First-principles data

PBEsol+DMFT gives NaMoCl6 (R-3) (+3% uniaxial strain parallel to [0001]) a largest paramagnetic-state d-shell local moment at long times of 0.911 μ_B, a largest instantaneous d-shell magnetic moment of 1.815 μ_B and a quasiparticle mass enhancement of 1.766.